SevenNet-l3i5+D3(BJ) (machine-learned potential) predicts that orthorhombic BaO$_{6}$SrTi$_{2}$ (space group Amm2) ((001) plane strained biaxially by -1.2%) has a mean atomic volume of 12.3 Å3/atom.

revPBE gives monoclinic FeNiO$_{2}$ (space group C2/m) ((100) plane strained biaxially by +2%) a mean atomic volume of 10.0 Å3/atom.

SevenNet-l3i5 (machine-learned potential) gives orthorhombic BiK$_{2}$O$_{6}$Ta (space group Amm2) a mean atomic volume of 14.4 Å3/atom.

PBE predicts that LiPN2 (space group I-42d) (-1.5% biaxial strain in the (001) plane, other dimensions held) has a lowest q = 0 optical phonon frequency ν$_{opt}$ (minus sign if imaginary) of 338.3 cm⁻¹.